r2SCAN+rVV10 gives the reaction Ge2H6(g) → GeH3* + GeH3* (dissociative adsorption) at two neighbouring top atoms (bare Si and bare Si) on otherwise H-saturated Si(111) (1.15 nm² surface cell) a ΔE$_{ZPE}$ of adsorption, prior to reaction of 0.00 eV and a zero-point vibrational contribution to the energy of reaction, with the separated reactants as the zero of energy and the product as the final state of 0.03 eV.